Calculated properties

WC predicts that cubic ZrNbAl4 (space group No. 216) has a density of states N(E) averaged over approximately EF ± 0.2 eV of 0.395 states/eV per atom.
MS0 predicts that AgInTe2 (space group R3m) has a density of states N(E) averaged over approximately EF ± 0.2 eV of 0.153 states/eV per atom and an average Fermi velocity of 3.546 10⁵ m/s.
r²SCAN+rVV10 predicts that trigonal Ge3S3Se2Te (space group No. 156) has a density of states N(E) averaged over approximately EF ± 0.2 eV of 0.291 states/eV per atom.
SCAN+rVV10 predicts that orthorhombic Au7Cu (space group No. 69) has a density of states N(E) averaged over approximately EF ± 0.2 eV of 0.272 states/eV per atom.
r²SCAN+SOC gives GeNbSi2C3Sn (space group Cm) a density of states N(E) averaged over approximately EF ± 0.2 eV of 0.403 states/eV per atom.
PBEsol gives tetragonal HfZr2Al (space group No. 123) a density of states N(E) averaged over approximately EF ± 0.2 eV of 0.720 states/eV per atom, a Voigt–Reuss–Hill shear modulus of 61.96 GPa, a VRH-averaged elastic modulus E of 156.4 GPa, an elastic tensor component C11 of 163.0 GPa, an elastic tensor component C12 of 79.82 GPa and an elastic tensor component C13 of 84.36 GPa.
optB86b-vdW predicts that monoclinic RuCuAl2 (space group No. 8) (at the lattice parameters of NiCuAl2) has a density of states N(E) averaged over approximately EF ± 0.2 eV of 0.372 states/eV per atom and an average Fermi velocity of 4.422 10⁵ m/s.
optB86b-vdW predicts that rhombohedral HgBe4S2Te3 (space group No. 160) has a density of states N(E) averaged over approximately EF ± 0.2 eV of 0.074 states/eV per atom.
SCAN gives tetragonal HfRhCuZn (space group No. 119) a density of states N(E) averaged over approximately EF ± 0.2 eV of 0.310 states/eV per atom and an average Fermi velocity of 3.041 10⁵ m/s.
LDA predicts that tetragonal VGeO4 (space group No. 82) (ε_[001] = -2%, uniaxial) has a density of states N(E) averaged over approximately EF ± 0.2 eV of 0.562 states/eV per atom, a spin polarisation in the vicinity of the Fermi level of 99.68 % and a maximum spin magnetic moment on a single atom of 0.875 μ_B.
LDA gives tetragonal CSi5 (space group No. 119) a density of states N(E) averaged over approximately EF ± 0.2 eV of 0.054 states/eV per atom.
r2SCAN predicts that trigonal AuIn2SnBi (space group No. 156) has a density of states N(E) averaged over approximately EF ± 0.2 eV of 0.461 states/eV per atom.
WC gives rutile VO2 (space group No. 136) (at p = 10 GPa) a density of states N(E) averaged over approximately EF ± 0.2 eV of 0.496 states/eV per atom, a spin polarisation in the vicinity of the Fermi level of 79.81 % and a maximum spin magnetic moment on a single atom of 0.869 μ_B.
WC predicts that orthorhombic MoPt2 (space group No. 71) has a density of states N(E) averaged over approximately EF ± 0.2 eV of 0.637 states/eV per atom and an average Fermi velocity of 5.138 10⁵ m/s.
BEEF-vdW predicts that orthorhombic ScHf2N3 (space group No. 71) has a density of states N(E) averaged over approximately EF ± 0.2 eV of 0.258 states/eV per atom.
AM05 gives orthorhombic LaAg3Al2 (space group No. 65) a density of states N(E) averaged over approximately EF ± 0.2 eV of 0.438 states/eV per atom.